Calculated properties

LAK on r²SCAN geometries predicts that a Zn atom (bonded to 4 O at 1.90 to 2.10 Å) in amorphous 1:3:6 indium-gallium-zinc oxide (defect-free quenched configuration #8) (remark: such values missed their lab check; a learned potential made the glass) has a nuclear quadrupole coupling constant C_Q of ⁶⁷Zn of -20.2 MHz.
r²SCAN+rVV10 predicts that a free-standing (110) film of 16 cation layers cut from rock salt (Fm-3m) GaN (bare) (remark: not checked against measurements; the film's outer layers changed phase) has a surface excess stress per side of the slab, parallel to the 2.98 Å cell axis (negative if compressive) of -20.66 N/m, a half the slab's total excess 2D stress perpendicular to the 2.98 Å lattice vector (tensile positive) of -11.88 N/m and an excess shear stress per face along the 2.98 Å cell edge (absolute value) of 2.23 N/m.
TASK predicts that a Ga dangling bond (backed by three N) with added SH near the interface of HfO2 on GaN(0001) (0.7 Å into the GaN from interface 1, the Ga face, (0001), of GaN against HfO2) (remark: one site in one model; a metastable level in HSE06; a lower structure may be missing; the passivant also bonds to other atoms; its depth differs with its charge; the same calculation in HSE06 missed its lab check) has a defect transition level (+2/+1) above EV of GaN of 0.88 eV.
HSE06 gives N_O near the a-SiO2/a-InGaZnO4 interface (z = 2.5 Å into a-InGaZnO4 (z = 0 at interface 1), bonding neighbors: 1 Ga, 1 In, 1 Zn) (remark: one site in one model; a nearby site is lower; a lower state of another sort isn't counted; includes a wider rearrangement of the stack; not converged with the cell's size; an unsure charge correction; this method missed its lab check) a U_eff = E(q+1) + E(q−1) − 2E(q) at q = +3 of -0.57 eV.
r²SCAN ΔSCF on r²SCAN+rVV10 geometries predicts that a Si atom (bonded to 2 H and 2 N, and to O of the surface) of intact adsorbed SiH2(NEt2)2 on hydroxylated monoclinic HfO2(-111), with 2.3 terminal OH and 2.3 bridging OH per nm² (coverage 0.57 per nm²) (remark: its lab check passed, but had no case like this) has a binding energy Eb of the silicon 2p3/2 level with respect to the vacuum level of the surface without adsorbates (calibrated to one measured line) of 105.70 eV.
r²SCAN + T-matrix and Boltzmann transport gives a Mn substitutional on Si in 4H-silicon carbide (4H, site Si_k, q = -1, 2S = 4, no phonon-carrier scattering, directional avg.) (remark: this method missed its lab check on dopants that give free carriers; the defect's scattering is probably a little low; leaves out scattering by the defect's spin or reorientation; rough, as its electronic state depends on the k-points; sensitive to a small gap between the defect's levels) a κ_lat(300 K) at a defect concentration of 1×10¹⁷ cm⁻³ of 427 W/mK, a lattice thermal conductivity κL (300 K, 1e18 defects/cm³) of 410 W/mK, a lattice thermal conductivity κl (300 K, 1e19 defects/cm³) of 321 W/mK and a kph (300 K, defect conc. 1e20 cm⁻³) of 169 W/mK.
r²SCAN+rVV10 gives N in an interstitial position in α-arsenic tritelluride (remark: this charge state isn't settled) a minimum N–As interatomic distance in charge state +1 of 1.89 Å.
HSE06 predicts that Sn on Se's site in MgZn7Se8 (space group F-43m) (an ordered alloy, on the 16e site with 4 Zn neighbours at a mean 2.47 Å) has a minimum Sn–Zn interatomic distance in charge state -1 of 2.51 Å, a Sn displacement from the ideal lattice site, charge state -1 of 0.08 Å, a minimum Sn–Zn interatomic distance in charge state -2 of 2.48 Å and a Sn displacement from the ideal lattice site, charge state -2 of 0.03 Å.
r²SCAN+rVV10 gives a neutral Bi atom on Si's site in H-saturated Si(001)-(2×1) with in-plane strain εxx = εyy = −3.0% (simulation cell of area 2.22 nm²) a Hirshfeld charge of the Bi atom (in the second atomic layer) of 0.14 e and a Hirshfeld charge of the Bi atom (in the top atomic layer, without that site's H) of 0.13 e.
RPBE at r²SCAN's lattice gives a Se substitutional on P complexed with antisite P on the In sublattice in cubic indium(III) phosphide (space group No. 216) (charge +1, C3v symmetry, local vibrational mode: the 3rd highest of 5, mostly of atoms other than the defect's P, 2-fold degenerate, in a phonon gap) (remark: its lab check passed, but had no case like this) a harmonic wavenumber for a supercell of 64 lattice sites with single-k-point sampling of 278 cm⁻¹.
r2SCAN gives a Ga atom (neighbours O at 1.86, 1.90, 1.91 and 1.97 Å; nearest metal Ga at 2.79 Å; 1.82 Å from the defect) at an O vacancy with one H 3.0 Å away (charge 0; as H on metal; the missing O was bonded to 3 Ga; the metals nearest to the vacant site are Ga at 1.6 Å, Ga at 1.8 Å, Ga at 2.2 Å, Ga at 3.5 Å and Ga at 3.5 Å) in amorphous indium gallium oxide with an atomic In:Ga ratio of 1:5 (remark: a learned potential made the glass; this form is never the stable one in HSE06) a l = 0 component of the spin population in the atom's PAW augmentation sphere of 0.021 electrons, a p component of the local spin magnetization in the PAW sphere of 0.027 electrons and a local d spin magnetization in the PAW sphere of 0.015 electrons.
r2SCAN predicts that an O atom (bonded to 1 In and 3 Zn; 2.86 Å from the defect) at an O vacancy holding two H (charge +2; as one H on metal and a hydroxyl; the missing O was bonded to 2 In and 2 Zn; nearest metals Zn at 1.8 Å, In at 2.4 Å, In at 2.4 Å, Zn at 2.8 Å and Zn at 3.6 Å) in amorphous indium zinc oxide with an atomic In:Zn ratio of 1:5 (remark: such values missed their lab check; a learned potential made the glass) has a ¹⁷O C_Q of -3.06 MHz and an electric field gradient asymmetry parameter of 0.36.
LAK with a full core hole on r²SCAN geometries predicts that an O atom (neighbours In at 2.16 Å (which has 6 O), In at 2.16 Å (6 O), In at 2.18 Å (6 O), In at 2.19 Å (5 O); 3.65 Å from the defect) at an O vacancy (charge +2; the missing O was bonded to 2 In and 1 Ga; nearest metals Ga at 2.1 Å, In at 2.4 Å, In at 2.4 Å, Zn at 2.9 Å and In at 3.5 Å) in amorphous In-Ga-Zn oxide (In:Ga:Zn = 10:1:1) (1 eV broadening, energy scale calibrated to ZnO's measured peak) (remark: not checked against measurements; a learned potential made the glass) has a σ_peak (O K-edge absorption, 1st of 2 peaks) of 1.03 Mb and a X-ray absorption cross-section σ at the 2nd of 2 O K-edge peaks of 0.90 Mb.
HSE06 on r²SCAN geometries gives an In atom (bonded to 5 O; 3.75 Å from the defect) at interstitial H (charge -1; as a hydroxyl; nearest metals Ga at 2.7 Å, Ga at 2.7 Å, In at 2.8 Å, In at 2.8 Å and Ga at 3.2 Å) in amorphous indium gallium oxide with an atomic In:Ga ratio of 3:1 (remark: such values missed their lab check, which had only other elements; a learned potential made the glass; metals trap two of the electrons, and in HSE06 such forms are almost never as stable as charge +1; includes a lasting rearrangement of the glass; the sign means little, as η is near 1) a ¹¹⁵In nuclear quadrupole coupling constant (C_Q) of 290 MHz.
HSE06 ΔSCF predicts that a Si atom (bonded to 2 O at 1.60 to 1.61 Å, 1 Cl at 2.03 Å and 1 Si at 2.32 Å; bonded to the added Cl; 1.3 Å into the amorphous SiO2 from the interface) at a Si dangling bond (backed by two O and one Si) with added Cl (charge 0; 1.8 Å into the amorphous SiO2 from the interface) in a stack of SiO2/Si(110) interface (remark: atoms' shifts narrowly missed their lab check; one small model of the interface; the frozen core made Si's shifts 12% too large in test molecules; includes this model's interface dipole) has a Si 2p BE shift (zero at the mean line inside defect-free Si) of 2.54 eV.
r²SCAN-D4//ωB97X-D3(BJ) gives the metathesis reaction NbH3F2 + SiH4 → NbH4F + SiH3F in the gas phase (remark: not checked against measurements; the saddle lies below the separated products) a 298 K activation enthalpy for the singlet channel measured from the separated-reactant asymptote of 84.2 kJ mol⁻¹.
r2SCAN predicts that InAs (space group F-43m) (in compression along [100], other stresses relaxed) has a transverse strain ε_[010] under an applied compressive strain of 0.8% of 0.3 %, a transverse strain ε_[010] under an applied compressive strain of 2% of 0.7 %, a transverse strain ε_[010] under an applied compressive strain of 4% of 1.5 %, a transverse strain ε_[010] under an applied compressive strain of 6% of 2.3 %, a transverse strain ε_[010] under an applied compressive strain of 8% of 3.1 % and a transverse strain ε_[010] under an applied compressive strain of 10% of 3.9 %.
r2SCAN gives an O atom (bonded to 1 In, 1 Ga and 1 Zn; 3.76 Å from the defect) at an O vacancy (charge +2; the missing O was bonded to 2 In, 1 Ga and 1 Zn; nearest metals In at 2.1 Å, Ga at 2.4 Å, In at 2.7 Å, Zn at 2.7 Å and In at 3.5 Å) in amorphous 2:1:1 indium-gallium-zinc oxide (remark: not checked against measurements; a learned potential made the glass; without the cell's charged background, about 0.2 eV higher per unit of positive charge; with the core hole its sign may differ) an O 1s binding energy shift without final-state effects, relative to the O average in the defect-free film of -0.05 eV and an initial-state chemical shift of the O 1s XPS binding energy from the same atom's defect-free value of -0.10 eV.
r²SCAN on HSE06 geometries predicts that an Y substitutional on Zr complexed with a C substitutional on O in HZO (space group No. 7) (polar orthorhombic phase, Hf and Zr in alternate (001) planes, charge +2, spin 1/2, on the O site with 2 Hf and 2 Zr at a mean 2.19 Å, about C1 symmetry, nucleus: Hf with 7 O at 2.03 to 2.27 Å, 3.23 Å from the atom with the most spin) has an integrated spin magnetization in the atom's Voronoi volume of 0.012 electrons.
r²SCAN+rVV10//rev-vdW-DF2 gives Al(CH3)3 adsorbed on Al-terminated θ-CuAl2(001) precovered with 1.1 iPr-amd per nm² (1.83 nm² cell, iPr-amd: N,N'-diisopropylacetamidinate) (remark: the same calculation in rev-vdW-DF2 missed its lab check on clean surfaces) a binding energy to the surface (negative if bound) of -1.15 eV.
ωB97M-V/SMD//B3LYP-D4 with no outer waters gives [Mn(C5H7O2)(OH)(H2O)2]⁰(aq) (distorted trigonal bipyramidal, sextet, ligand bound by 2 carbonyl O; ligand, in any protonation state: acetylacetonate) a net atomic charge of manganese from intrinsic atomic orbitals of 1.42 e, an intrinsic atomic orbital charge on the acetylacetonate ligand of -0.76 e, an IAO fragment charge of the hydroxido ligand of -0.80 e, an average IAO charge per water ligand of 0.07 e, a max q_IAO(H) of 0.432 e and an electron spin population at the manganese centre of 4.77.
r2SCAN predicts that Rh migration by the vacancy mechanism in ZrN (space group Fm-3m) (on N's site, paired with a vacancy of N) has a Bader charge on Rh at the saddle point of -1.51 e, a magnetic moment of Rh at the transition state of 0 Bohr magnetons, a relaxation volume ΔV_rel at the transition state of 21.6 Å^3, a minimum Rh-N distance at the transition state of 2.11 Å and a minimum Rh-Zr distance at the transition state of 2.44 Å.
rev-vdW-DF2 predicts that the reaction acac* → CH3C(CH)O* + CH3CO* on Ir(100) (acac: acetylacetonate) has a transition-state C–C bond length for the bond being broken of 1.95 Å, a rigid-slab imaginary frequency at the first-order saddle point, given as a positive number of 256 cm⁻¹, a net QTAIM charge on the adsorbate in the transition state of -0.69 e and a ZPE(TS) − ZPE(reactant state) of -0.04 eV.
PBEsol ΔSCF on r²SCAN geometries predicts that a Se vacancy complexed with a Re substitutional on W in 2H-tungsten diselenide (space group No. 194) (2H polytype, at the measured lattice, charge -1, atom: Se with 1 Re at 2.47 Å and 2 W at 2.49 Å, 2.5 Å from the defect) (remark: such values missed their lab check, which had only other elements) has a Se 3d BE shift vs. pristine crystal of -0.42 eV.
G0W0@ωB97X-D3(BJ)//ωB97X-D3(BJ) predicts that gaseous ZnEt(OtBu) (name: (tert-butoxo)(ethyl)zinc) (remark: not checked against measurements) has an EB of occupied level 8 (numbered from the HOMO, degenerate levels grouped) of 13.0 eV, an EB of occupied level 9 (numbered from the HOMO, degenerate levels grouped) of 13.9 eV, an EB of occupied level 10 (numbered from the HOMO, degenerate levels grouped) of 13.9 eV, an EB of occupied level 11 (numbered from the HOMO, degenerate levels grouped) of 14.5 eV, an EB of occupied level 12 (numbered from the HOMO, degenerate levels grouped) of 15.2 eV and an EB of occupied level 13 (numbered from the HOMO, degenerate levels grouped) of 15.2 eV.
HISS predicts that an Ag substitutional on Si in alpha-quartz silicon dioxide (space group No. 154) (net magnetization 2 μB (q = +1), 1 μB (q = 0)) (remark: the same atoms are lower as another defect; this method missed its lab check) has a transition level ε(+1/0) measured from the VBM of 1.28 eV and a transition level ε(+1/0) measured down from the CBM of 7.70 eV.
HISS predicts that interstitial O near the a-HfO2/a-Al2O3 interface (1.5 Å from interface 1 in a-Al2O3, bonded to 2 O for q = +2 and to 2 Al + 1 Hf for q = -2) (remark: one site in one model; shallow levels aren't counted) has a lowest-formation-energy charge state with the Fermi level at the valence band edge of amorphous HfO2 of 2 e and an equilibrium charge state at EF = EC in a-HfO2 of -2 e.
LAK on r²SCAN geometries predicts that an O atom (bonded to 1 In and 3 Zn at 1.94 to 2.35 Å) in amorphous indium zinc oxide with an atomic In:Zn ratio of 1:2 (defect-free quenched configuration #5) (remark: such values missed their lab check; a learned potential made the glass) has a ¹⁷O C_Q of -2.98 MHz.
PBEsol gives adsorbed S* on the (0001) facet of ruthenium metal (space group No. 194) (stepped (01-19), unreconstructed, step type: A (close-packed, square microfacet), step sequence: alternating A/B, avg. terrace width: 10.5 Å, S line density: 1 per 8.1 Å of step) (remark: the same calculation in r2SCAN+rVV10 missed its lab check) a terrace-to-step segregation energy (lowest-energy site on each, positive for enrichment at steps) of 0.33 eV, a change in step formation energy per unit length when S moves from a terrace site to a step site of -41 meV/Å, a dilute-limit Boltzmann estimate of log10(best step site occupancy/best terrace site occupancy) at 25 °C of 5.6, a dilute-limit Boltzmann estimate of log10(best step site occupancy/best terrace site occupancy) at 200 °C of 3.5 and a dilute-limit Boltzmann estimate of log10(best step site occupancy/best terrace site occupancy) at 400 °C of 2.5.
rev-vdW-DF2 gives the band of the symmetric N-H stretch of weakly hydrogen-bonded NH2 bonded to Si (one mode per cell) at the reacting site after the step Ru(chd)(CO)3 → Ru(chd)(CO)2* + CO (chd = 1,3-cyclohexadiene) on β-Si3N4(0001) with 6.0 NH2/nm² and 6.0 NH/nm² (simulation cell of 1.5 nm²) (remark: such values missed their lab check in r2SCAN+rVV10; the product may have lower forms) a harmonic frequency ω of 3416 cm⁻¹.
r²SCAN on HSE06 geometries predicts that Co on La's site in hexagonal La2O3 (space group P-3m1) (charge +3, spin 5/2, about Cs symmetry, nucleus: O with 1 Co at 1.83 Å and 3 La at 2.40 to 2.44 Å, 1.83 Å from the atom with the most spin) (remark: a lower, rearranged state exists; in a test radical the isotropic part was over 25% off the all-electron value) has an isotropic ¹⁷O HFCC of -16.6 MHz and an electron–nuclear dipolar coupling constant T for ¹⁷O (A∥ = A_iso + 2T) of -4.26 MHz.
r²SCAN-D4/SMD//B3LYP-D4 predicts that the aqueous cleavage of the Si-O bond of Si(OH)3-OH by water (helped by NH3) (3 further explicit waters, etchant at 1 mol/L, associative path) (remark: this method missed its lab check) has a ΔG of the product complex vs. separated reactants (25 °C) of 14.9 kJ mol⁻¹.